Simulation summary

When orthorhombic KLiThS3 (potassium lithium thorium sulfide) (Cmcm, No. 63) is calculated with r2SCAN+rVV10, the elastic stiffness constant C11 is 101 GPa, the elastic stiffness constant C12 is 17.0 GPa, the elastic stiffness constant C13 is 18.2 GPa, the elastic stiffness constant C22 is 32.6 GPa, the elastic stiffness constant C23 is 17.7 GPa and the elastic stiffness constant C33 is 108 GPa.

We ran r2SCAN on orthorhombic Mg-Co-Al compound MgCoAl4 (Pmma, No. 51) and found that its elastic stiffness constant C44 is 57.7 GPa, its elastic stiffness constant C55 is 61.0 GPa and its elastic stiffness constant C66 is 78.4 GPa.

When Ti2Fe2RhIrAl2 (P-4m2) is calculated with r2SCAN, the elastic stiffness constant C11 is 408 GPa, the elastic stiffness constant C12 is 125 GPa, the elastic stiffness constant C13 is 130 GPa, the elastic stiffness constant C33 is 404 GPa, the elastic stiffness constant C44 is 141 GPa and the elastic stiffness constant C66 is 137 GPa.

We ran r2SCAN on rhombohedral CaSc2HfS6 (calcium scandium hafnium sulfide) (R3, No. 146) and found that its elastic stiffness constant C15 is 4.2 GPa.

When orthorhombic Cs2Pt3Se4 (cesium platinum selenide) (Fmmm, No. 69) is calculated with r2SCAN+rVV10, the elastic stiffness constant C44 is 13.0 GPa, the elastic stiffness constant C55 is 3.8 GPa and the elastic stiffness constant C66 is 13.0 GPa.

When orthorhombic Fe-Pd-Pt compound Fe2Pd3Pt3 (Pmmm, No. 47) is calculated with r2SCAN, the elastic stiffness constant C11 is 290 GPa, the elastic stiffness constant C12 is 177 GPa, the elastic stiffness constant C13 is 184 GPa, the elastic stiffness constant C22 is 294 GPa, the elastic stiffness constant C23 is 179 GPa and the elastic stiffness constant C33 is 285 GPa.

When Zr5AlPb3 (P63/mcm) is calculated with r2SCAN, the elastic stiffness constant C11 is 200 GPa, the elastic stiffness constant C12 is 69.7 GPa, the elastic stiffness constant C13 is 52.7 GPa, the elastic stiffness constant C33 is 202 GPa and the elastic stiffness constant C44 is 62.7 GPa.

We ran r2SCAN on rhombohedral Au2SbTe (R-3m, No. 166) and found that its elastic stiffness constant C11 is 119 GPa, its elastic stiffness constant C12 is 67.0 GPa, its elastic stiffness constant C13 is 84.2 GPa, its elastic stiffness constant C33 is 103 GPa, its elastic stiffness constant C44 is 45.0 GPa and its elastic stiffness constant C14 is 25.4 GPa.

When orthorhombic Cu-Ga compound CuGa6 (Cmcm, No. 63) is calculated with r2SCAN (remark: elastically unstable), the elastic stiffness constant C11 is 101 GPa, the elastic stiffness constant C12 is 53.7 GPa, the elastic stiffness constant C13 is 57.7 GPa, the elastic stiffness constant C22 is 88.5 GPa, the elastic stiffness constant C23 is 52.2 GPa and the elastic stiffness constant C33 is 116 GPa.

When tetragonal Hf-Pd-Zn compound Hf3Pd12Zn (P4/mmm, No. 123) is calculated with r2SCAN, the elastic stiffness constant C11 is 262 GPa, the elastic stiffness constant C12 is 145 GPa, the elastic stiffness constant C13 is 149 GPa, the elastic stiffness constant C33 is 247 GPa, the elastic stiffness constant C44 is 103 GPa and the elastic stiffness constant C66 is 99.4 GPa.

When orthorhombic V-W compound VW (Cmmm, No. 65) is calculated with r2SCAN, the elastic stiffness constant C11 is 393 GPa, the elastic stiffness constant C12 is 199 GPa, the elastic stiffness constant C13 is 187 GPa, the elastic stiffness constant C22 is 365 GPa, the elastic stiffness constant C23 is 203 GPa and the elastic stiffness constant C33 is 368 GPa.

When triclinic RbZnBP2O8 (P-1, No. 2) is calculated with r2SCAN, the elastic stiffness constant C11 is 72.8 GPa, the elastic stiffness constant C12 is 21.1 GPa, the elastic stiffness constant C13 is 15.5 GPa, the elastic stiffness constant C22 is 53.0 GPa, the elastic stiffness constant C23 is 22.2 GPa and the elastic stiffness constant C33 is 75.5 GPa.

We ran r2SCAN on LaYRhPd (Amm2) and found that its elastic stiffness constant C11 is 108 GPa, its elastic stiffness constant C12 is 78.7 GPa, its elastic stiffness constant C13 is 86.6 GPa, its elastic stiffness constant C22 is 100 GPa, its elastic stiffness constant C23 is 53.8 GPa and its elastic stiffness constant C33 is 126 GPa.

When monoclinic Sc-Ag-Ga compound Sc8AgGa2 (C2/m, No. 12) is calculated with r2SCAN, the elastic stiffness constant C44 is 55.7 GPa, the elastic stiffness constant C55 is 15.7 GPa, the elastic stiffness constant C66 is 45.5 GPa, the elastic stiffness constant C15 is -3.6 GPa, the elastic stiffness constant C25 is -3.7 GPa and the elastic stiffness constant C35 is 4.5 GPa.

When orthorhombic NaLiGe4O9 (Pca2_1, No. 29) is calculated with r2SCAN, the elastic stiffness constant C44 is 54.4 GPa, the elastic stiffness constant C55 is 45.9 GPa and the elastic stiffness constant C66 is 54.3 GPa.

When monoclinic La6AsSe3S2 (C2/m, No. 12) is calculated with r2SCAN+rVV10, the elastic stiffness constant C11 is 178 GPa, the elastic stiffness constant C12 is 25.3 GPa, the elastic stiffness constant C13 is 30.9 GPa, the elastic stiffness constant C22 is 131 GPa, the elastic stiffness constant C23 is 79.4 GPa and the elastic stiffness constant C33 is 123 GPa.

When trigonal Hf-V-W compound HfV8W3 (P3m1, No. 156) is calculated with r2SCAN, the elastic stiffness constant C11 is 343 GPa, the elastic stiffness constant C12 is 161 GPa, the elastic stiffness constant C13 is 175 GPa, the elastic stiffness constant C33 is 298 GPa, the elastic stiffness constant C44 is 85.0 GPa and the elastic stiffness constant C14 is 2.4 GPa.

We ran r2SCAN on trigonal Ba-Mg-In compound Ba2Mg12In7 (P-3, No. 147) (remark: elastically unstable) and found that its elastic stiffness constant C15 is -5.4 GPa.

We ran r2SCAN on TaN (I41md) and found that its elastic stiffness constant C11 is 782 GPa, its elastic stiffness constant C12 is 166 GPa, its elastic stiffness constant C13 is 157 GPa, its elastic stiffness constant C33 is 709 GPa, its elastic stiffness constant C44 is 248 GPa and its elastic stiffness constant C66 is 262 GPa.

We ran r2SCAN on hexagonal Mg-Zn compound Mg4Zn3 (P6/mmm, No. 191) and found that its elastic stiffness constant C11 is 119 GPa, its elastic stiffness constant C12 is 40.1 GPa, its elastic stiffness constant C13 is 27.1 GPa, its elastic stiffness constant C33 is 85.3 GPa and its elastic stiffness constant C44 is 21.3 GPa.

We ran r2SCAN on monoclinic Ta4CN (C2/m, No. 12) and found that its elastic stiffness constant C44 is 194 GPa, its elastic stiffness constant C55 is 163 GPa, its elastic stiffness constant C66 is 102 GPa, its elastic stiffness constant C15 is -10.1 GPa, its elastic stiffness constant C25 is 37.5 GPa and its elastic stiffness constant C35 is -10.8 GPa.

We ran r2SCAN on LaYNi2Al4 (Amm2) and found that its elastic stiffness constant C11 is 155 GPa, its elastic stiffness constant C12 is 74.8 GPa, its elastic stiffness constant C13 is 51.5 GPa, its elastic stiffness constant C22 is 170 GPa, its elastic stiffness constant C23 is 51.0 GPa and its elastic stiffness constant C33 is 121 GPa.

When Hf4Sb3 (I-43d) is calculated with r2SCAN, the elastic stiffness constant C11 is 227 GPa, the elastic stiffness constant C12 is 58.5 GPa and the elastic stiffness constant C44 is 50.5 GPa.

We ran r2SCAN on TiHg2Cd (P4/mmm) and found that its elastic stiffness constant C11 is 109 GPa, its elastic stiffness constant C12 is 57.4 GPa, its elastic stiffness constant C13 is 67.8 GPa, its elastic stiffness constant C33 is 99.6 GPa, its elastic stiffness constant C44 is 41.5 GPa and its elastic stiffness constant C66 is 34.6 GPa.